TiN (100), bare, bis(ethylcyclopentadienyl)ruthenium adsorbed, simulation cell cross-section 1.16 nm² | rev-vdW-DF2//r²SCAN+rVV10 (remark: not checked against measurements; its electronic state is in doubt) | molecular E_ads, negative for exothermic adsorption -0.86 eV